hydroxylated α-cristobalite SiO₂(101) (single silanols, 4.9 OH/nm²), C atom (in CHNiO2; bonded to H, 2 O and Ni) of the adsorbed product of the step O-Ni(C5H5)* + HCOOH → O-Ni(O2CH)* + CpH (earlier: NiCp2 binds at O-H and loses Cp as CpH), coverage = 0.61/nm2
functional: HSE06 ΔSCF on r2SCAN+rVV10 geometries
remark: its lab check passed, but had no case like this; the product may have lower forms; less sure, as electrons probably drifted into a level that the hole pulls down
C 1s core-level binding energy (CLBE, from the surface's pre-adsorption vacuum level, aligned to one measured peak): 294.84 eV